At the PET-OMat-S (machine-learned potential) level, ZrTiN2 [C2/m] shows a volume of 11 Å³/atom.